Simulation summary

[PBEsol+DMFT] VSi [P213, #198]: maximum PM-phase persistent d-shell moment = 0.156 μ_B, instantaneous d-shell moment (maximum over sites) = 1.870 μ_B, effective mass enhancement = 1.244
[Stillinger-Weber (force field)] Cd6ZnSe7 [R3m]: lowest zone-center optical phonon frequency (negative if imaginary) = 27.94 1/cm
[DFT (PBEsol)] CdHg2Mg2Te5 [R3m, #160]: lowest zone-center optical phonon frequency (negative if imaginary) = 18.05 1/cm
[DFT (PBEsol)] CdHgZn2S4 [Cm, #8], +0.75% uniaxial strain parallel to [010] (remark: without LO-TO splitting): top zone-centre optical mode = 316 1/cm
[r2SCAN meta-GGA] Ba2Au2CoO2Se2 [I4/mmm, #139], cell parameters taken from Ba2Ag2CoO2Se2 (remark: doubtful: a control may not isolate what it is meant to, or may not be quite as described): lowest zone-center optical phonon frequency (negative if imaginary) = -65.47 1/cm
[DFT (PBEsol)] Y2Si [I4/mcm, #140]: lowest zone-center optical phonon frequency (negative if imaginary) = -122.6 1/cm
[revTPSS] Y2HfN3 [I4/mmm, #139]: volume = 13.4 Å^3/atom
[r2SCAN meta-GGA] LaSc3 [Cmmm]: longitudinal wave speed cL in a polycrystal = 4.257 km s⁻¹, transverse sound velocity vt of the polycrystalline aggregate = 2.465 km s⁻¹, ΘD (elastic) = 270.9 K
[DFT (PBEsol)] BaSrPb4Te6 [C2/m, #12], ε = -3.6% along [010], all other strain components zero: E_strained − E_unstrained = 10.56 meV per atom, uniaxial stress (tension positive) = -2.745 GPa
[r2SCAN meta-GGA] BaCo2GeP [I4mm, #107]: volume = 18.6 Å^3/atom
[r2SCAN meta-GGA] Be2Pb3S3Se2 [R-3m, #166]: ρ_calc = 6.925 g/cc, mean NN distance = 2.687 angstrom, length of lattice vector a = 3.837 angstrom, c = 50.42 angstrom, avg. NN distance at the Be site (6 neighbors) = 2.535 angstrom
[SCAN] AgScS2 [P3m1]: electron band mass = 0.92 m_e